Relaxed structures from a DFT study of a free-standing 1.28 nm thick (0001) film of WC (P-6m2); 9 atomic layers, both faces W-terminated, with 6.8 F atoms/nm² adsorbed in an ordered layer on the top face

They can include metastable forms, forms that only their symmetry keeps from distorting, and reference structures, such as a clean host or a free molecule. Many lattices were held, and may come from another functional.

A film (8 C, 1 F and 10 W atoms), relaxed in PBEsol:
19
Lattice="4.3746 2.5257 0 -1.4582 2.5256 0 0 0 26.4" pbc="T T F"
W 1.45 2.527 7.585
W 4.366 2.526 7.585
C 1.45 0.843 8.931
C 2.909 3.369 8.932
W 1.451 2.527 10.367
W 4.367 2.527 10.368
C 1.451 0.843 11.774
C 2.911 3.37 11.776
W 1.454 2.529 13.195
W 4.369 2.529 13.197
C 1.455 0.846 14.605
C 2.911 3.372 14.607
W 1.455 2.533 16.018
W 4.37 2.532 16.026
C 1.444 0.845 17.442
C 2.926 3.384 17.447
W 1.466 2.542 18.773
W 4.361 2.529 18.901
F -0.002 0.014 20.806

A film (8 C, 1 F and 10 W atoms), relaxed in PBEsol:
19
Lattice="4.3746 2.5257 0 -1.4582 2.5257 0 0 0 26.4" pbc="T T F"
W 1.449 2.529 7.59
W 4.366 2.527 7.59
C 1.449 0.845 8.937
C 2.908 3.369 8.937
W 1.446 2.528 10.365
W 4.363 2.528 10.366
C 1.444 0.845 11.781
C 2.902 3.37 11.78
W 1.44 2.529 13.19
W 4.356 2.53 13.187
C 1.435 0.846 14.619
C 2.896 3.373 14.612
W 1.438 2.534 16.01
W 4.349 2.531 16.011
C 1.433 0.849 17.465
C 2.888 3.373 17.454
W 4.318 2.516 18.792
W 1.469 2.555 18.791
F 1.432 0.852 20.189

A film (8 C, 1 F and 10 W atoms), relaxed in r2SCAN:
19
Lattice="4.3746 2.5257 0 -1.4582 2.5256 0 0 0 26.4" pbc="T T F"
W 1.415 2.466 7.579
W 2.873 4.992 7.579
C -0.043 3.308 8.936
C 2.873 3.308 8.936
W 1.415 2.466 10.371
W 2.873 4.992 10.371
C -0.043 3.308 11.796
C 2.874 3.308 11.796
W 1.415 2.466 13.209
W 2.872 4.991 13.211
C -0.042 3.309 14.646
C 2.872 3.307 14.653
W 1.412 2.464 16.048
W 2.874 4.992 16.048
C -0.051 3.304 17.502
C 2.868 3.305 17.517
W 1.376 2.444 18.848
W 2.91 5.013 18.846
F 2.87 3.306 20.253

A film (8 C, 1 F and 10 W atoms), relaxed in PBEsol:
19
Lattice="4.3746 2.5257 0 -1.4582 2.5256 0 0 0 26.4" pbc="T T F"
W 1.451 2.528 7.565
W 4.367 2.528 7.565
C 1.451 0.844 8.912
C 2.909 3.37 8.912
W 1.45 2.528 10.346
W 4.367 2.528 10.345
C 1.45 0.844 11.755
C 2.909 3.37 11.754
W 1.45 2.528 13.173
W 4.367 2.528 13.173
C 1.451 0.844 14.584
C 2.908 3.369 14.588
W 1.451 2.528 16
W 4.367 2.528 15.998
C 1.448 0.843 17.423
C 2.91 3.37 17.426
W -0.002 0.006 18.776
W 1.441 2.522 18.784
F 2.972 1.722 20.31

A film (8 C, 1 F and 10 W atoms), relaxed in r2SCAN:
19
Lattice="4.3746 2.5257 0 -1.4582 2.5256 0 0 0 26.4" pbc="T T F"
W 1.451 2.528 7.531
W 4.367 2.528 7.531
C 1.451 0.844 8.887
C 2.909 3.37 8.887
W 1.451 2.528 10.329
W 4.367 2.528 10.329
C 1.451 0.844 11.747
C 2.909 3.37 11.746
W 1.45 2.528 13.172
W 4.367 2.528 13.172
C 1.451 0.844 14.592
C 2.908 3.369 14.596
W 1.451 2.528 16.013
W 4.366 2.527 16.012
C 1.447 0.842 17.435
C 2.911 3.371 17.459
W 0.018 0.017 18.806
W 1.418 2.509 18.814
F 2.974 1.724 20.329
